Q: What does HSE06 give for Ba2V2Te2O11 (P21/m) (r²SCAN-relaxed geometry)?
A: The calculated least direct gap is 4.61 eV.

Task: estimate the LC-ωPBE result for B1 CsF (r²SCAN-relaxed geometry).
Answer: calculated least direct gap 12.98 eV

In experiments on InGaO3 (β-Ga2O3 type, C2/m), the band gap is 3.3 eV (approximate).
Task: estimate the rev-vdW-DF2 result for InGaO3 II.
Answer: calculated least direct gap 1.65 eV

Q: What does vdW-DF2 give for Er3Al5O12 garnet (remark: 4f levels left out)?
A: The calculated least direct gap is 4.75 eV.